PBE gives Nb2Pd2Zn in I4/mmm, no. 139 a spin polarization of the current (negative for minority spin) of 0.0 %. r²SCAN gives Ta3AlC2 in P63/mmc a spin polarization of the current (negative for minority spin) of 0.0 %, a lowest intraband plasma frequency over all polarization directions of 1.57 eV, a maximum plasma frequency over all directions of 1.83 eV, a ρλ figure of merit of 79.8 10⁻¹⁶ Ω m², a ρλ figure of merit along the optimum axis of 74.2 10⁻¹⁶ Ω m² and a ρλ along the worst axis of 93.8 10⁻¹⁶ Ω m².